t-ZrO2 (110) slab in vacuum (P42/nmc, 6 cation layers), each surface loses 1 O per 26 Å² cell and gains 2 Cl per O lost, hkl referred to a 3.6 × 3.6 × 5.2 Å cell
functional: HSE06 on r2SCAN+rVV10 geometries
remark: this method missed its lab check; it may have no barrier to the lower form; only metastable; the k-mesh can miss a band edge
ionization energy from the bulk VBM at the surface with the higher vacuum level: 9.76 eV
bulk-referenced ionization potential on the side with the lower vacuum level: 9.74 eV

gas-phase dissociation GaCl2(OiPr) → GaCl2 + OiPr
functional: r2SCAN-D4//ωB97X-D3(BJ)
remark: not checked against measurements
ΔE_diss(0 K): 3.52 eV

the Σ33 (714)[11-2] symmetric tilt grain boundary in CsCl-type RhAl
functional: r2SCAN
closest Al-Al approach: 2.59 Å
minimum Al–Rh separation: 2.39 Å
closest Rh-Rh approach: 2.59 Å

bare Cu(111) versus methylated amorphous SiO2 (a model of SiOCH), with 2.8 Si-CH3 and 1.4 OH per nm², initial uptake of trichloro(cyclopentadienyl)hafnium with no inhibitor, precursor partial pressure 10 Pa
functional: transition-state theory on optB88-vdW//r2SCAN+rVV10 (no better than guessing on published processes)
remark: r2SCAN+rVV10 missed its lab check on sticking probabilities; first steps on ideal surfaces, not a film's selectivity; one patch of a glass that a learned potential made; the limits are for a further step that takes 1 s or no time; the slab may have a lower form; this approach missed its lab check on selectivity
minimum log10 ratio of the uptake rate on Cu(111) to that on SiOCH at 150 °C: -8.5
minimum log10 ratio of the uptake rate on Cu(111) to that on SiOCH at 250 °C: -9.3
minimum log10 ratio of the uptake rate on Cu(111) to that on SiOCH at 350 °C: -9.7
log10(uptake rate on Cu(111) / uptake rate on SiOCH) at 150 °C, upper limit: 0.4
log10(uptake rate on Cu(111) / uptake rate on SiOCH) at 250 °C, upper limit: 1.0
log10(uptake rate on Cu(111) / uptake rate on SiOCH) at 350 °C, upper limit: 1.2

beta-Si3N4 (space group P63/m), Hf on Si's site next to a vacancy of N, charge +1, on the N site with 3 Si at 1.73 Å
functional: r2SCAN
remark: such values missed their lab check
initial-state N 1s core-level shift ΔE_B with respect to the perfect crystal for the atom at 3.5 Å from the defect centre: 0.67 eV

the aqueous cleavage of the Al-N bond of Al(OH)2(H2O)-NHAl(OH)2(H2O) (a cluster model of AlN) by H2PO4⁻, 3 further explicit waters, etchant at 1 mol/L, a path on which the metal first binds the new group
functional: LC-ωPBE-D3(BJ)/SMD//B3LYP-D4
remark: this method missed its lab check; the change with temperature is unreliable; the metal has fewer neighbors than in many solids, so may react far more easily than its film; the metal may hold too few waters; ωB97M-V's barriers on metals are below measured ones; forms with a further bridge, which can be much lower, were left out
per-bond log10 TST rate (rate in s⁻¹) for 1 M etchant at T = 80 °C: 5.5
per-bond log10 TST rate (rate in s⁻¹) for 1 M etchant at T = 160 °C: 6.9

gas-phase dissociative ionization e⁻ + InH2(OiPr) → InH2 + OiPr⁺ (rearranged) + 2 e⁻
functional: r2SCAN-D4//ωB97X-D3(BJ)
remark: not checked against measurements
thermochemical reaction threshold ΔE(0 K): 8.89 eV

a-Al2O3 (7.2 OH/nm²), C atom (bonded to 2 H, N and C) of intact adsorbed BuNH2, θ = 0.90 nm⁻²
functional: r2SCAN ΔSCF on r2SCAN+rVV10 geometries
remark: one small patch, and a learned potential made the glass; the surface is metastable, as it has a lower form
binding energy E_b of the carbon 1s level with respect to the vacuum level of the surface without adsorbates (calibrated to one measured line): 291.71 eV

missing O atom with H added, near the boundary of amorphous SiO2 on amorphous InGaZnO4 (model 2), within non-crystalline SiO2, 1.7 Å from interface no. 1
functional: r2SCAN
remark: one site in one model; a metastable level in HSE06; the passivant doesn't stay bonded at the defect; a nearby site is lower; a lower state of another sort isn't counted; includes a wider rearrangement of the stack; the same calculation in HSE06 missed its lab check
(+2/+1) charge transition level above the a-InGaZnO4 VBM: 1.49 eV

β-Ga2O3 (space group C2/m), interstitial H, in the lowest form on its migration path
functional: PBEsol
remark: not checked against measurements
lowest diagonal component of the elastic dipole tensor in its principal axes, for charge state +1 and a Fermi level at the valence band edge (positive if it swells the crystal): 2.2 eV
second-largest principal value of the elastic dipole tensor P_ij at q = +1 with the Fermi level at the valence band edge (positive sign for expansion): 2.2 eV
maximum principal elastic dipole, charge +1, E_F − E_VBM = 0 (positive for expansion): 3.8 eV

F on O's site in amorphous In-Ga-Zn oxide (In:Ga:Zn = 1:3:2), at an O site originally bonded to Ga at 1.86 Å, Ga at 1.87 Å, Ga at 2.19 Å, In at 2.30 Å, Fermi level at the conduction band minimum, against ½F2 and ½O2
functional: HISS
remark: a learned potential made the glass; not checked against measurements; one site in one model
energy required to form the defect in charge state +1: 0.22 eV

CH3O on Ir(111) with 13.6 preadsorbed F atoms per nm², 1.03 nm² of surface per periodic cell
functional: rev-vdW-DF2
remark: this method missed its lab check on clean surfaces
E_form (ref. CH4(g), H2O(g), H2(g)): 0.79 eV
ΔE_ads relative to the clean surface (positive = weaker adsorption): -0.34 eV